Nb10Ga6C (P-31m) by HISS -> density of states within about 0.4 eV of the Fermi energy 0.412 states/eV per atom